{"compound": "Pt₂K₃O₄", "space_group": "Cmcm, No. 63", "system": "(111) surface plane, outermost layer K, subsurface O and, on the other side, outermost layer K, subsurface PtO₂", "method": "r2SCAN meta-GGA", "surface energy averaged over both terminations [J/m2]": 0.64, "average isotropic surface stress (positive = tensile) [N/m]": 0.5}
{"compound": "ordered Mg₀.₂₅Hg₀.₇₅Te", "space_group": "Pmn2₁, No. 31", "system": "(010) surface plane, outermost layer Hg₂Te₂, subsurface MgHgTe₂, from the bulk band edges", "method": "HSE06 hybrid DFT", "conduction band minimum below the vacuum level [eV]": 4.75}